Computed values

Formula, Space group, System, Functional, Remark, Result
gaseous SnF2(OH), -, name: difluoro(hydroxo)tin, PBE0-D3(BJ)//ωB97X-D3(BJ), not checked against measurements, vertical IE 10.39 eV; AIE 9.41 eV; EA (vertical) 2.93 eV; EA_ad 3.61 eV; vertical detachment energy of the anion 4.15 eV
bare monoclinic HfO2(001), -, "ordered monolayer of the alcohol C8H18O (R-OH → RO* + H*, R = octyl, H* on a surface anion), 3.79 molecules per nm², 1 per cell", rev-vdW-DF2, this kind of calculation missed its lab check; such tilts were far too large, tail tilt angle θ from the surface normal 49 deg
diamond cubic Si, Fd-3m, "(Ga_Si + Sn_Si) complex, charge 0, spin 1/2, about C3v symmetry, nucleus: Ga with 3 Si at 2.36 to 2.37 Å and 1 Sn at 2.66 Å, part of the defect, 2.66 Å from the atom with the most spin", DD-PBE0 on HSE06 geometries, probably depends on the cell's size, site spin magnetisation (Voronoi-cell integration) 0.106 electrons
cubic AlSb, -, "Ni_i, N_defect = 1E+20 cm-3, zero defect charge", HSE06 (partly with r²SCAN force constants) + T-matrix and Boltzmann transport, the same calculation in r2SCAN missed its lab check, lattice thermal conductivity κ_L at 300 K for a boundary mean free path of 20 nm 4.77 W/(m K); lattice thermal conductivity κ_L at 300 K for a boundary mean free path of 100 nm 10.0 W/(m K); lattice thermal conductivity κ_L at 300 K for a boundary mean free path of 1000 nm 19.3 W/(m K)
(2×2) phase of fcc-site O on Ir(111) at 1/4 ML coverage, -, "C atom (in C2H5Ga; bonded to 3 H and C) of reacted GaEt3 (split into C2H5Ga (on Ir and O), C2H5 (on O) and C2H5 (on Ir)), surface concentration Γ = 0.98 nm⁻²", PBEsol ΔSCF on r²SCAN+rVV10 geometries, not checked against measurements; other products may be lower, "binding-energy shift of the C 1s photoemission line, vacuum-referenced by adding the adsorbate-free surface's work function, relative to C attached to 3 H and one C in gas-phase GaEt3 -0.54 eV"
"fluorinated α-Al2O3(0001), with 15.3 bridging F per nm²", -, "etch step *AlF3 + HF(g) → *AlF3-F + H (on 1 O) (HF splitting its H-F bond), A_cell = 1.37 nm²", r²SCAN+rVV10, a surface atom is also pulled from its site; the reacting atom has left the lattice, "Δμ_⊥ per cell (initial surface → adsorbed products, outward positive) 0.10 e Å"
interstitial O near the a-HfO2/a-SiO2 interface, -, "interface 2, 0.7 Å inside the a-SiO2, the 0 charge state binding to 1 Hf and 1 Si, the -2 state to 2 Hf and 1 Si", HSE06, one site in one model; its depth differs with its charge, "net spin polarization N↑ − N↓ in charge state -1 1 Bohr magnetons; shortest interatomic distance from the O atom to a bonded neighbour, Si, charge state -1 1.61 angstrom; partial charge of the oxygen atom from intrinsic atomic orbitals, charge state -1 -0.85 e; Hirshfeld spin on the main spin-bearing atom, O, q = -1 0.65 Bohr magnetons"
bond-breaking step that turns adsorbed CH2OH into adsorbed CHOH plus hydrogen adatom on Co/Si-terminated CoSi2(110), -, -, harmonic transition-state theory on optB88-vdW//rev-vdW-DF2, the same calculation in rev-vdW-DF2 missed its lab check on barriers, decadic logarithm of the forward rate coefficient in s⁻¹ at 200 °C 5.6; decadic logarithm of the forward rate coefficient in s⁻¹ at 300 °C 7.0; decadic logarithm of the forward rate coefficient in s⁻¹ at 400 °C 8.0; log10 of the backward rate constant in site⁻¹ s⁻¹ at 300 °C and unit coverages 8.6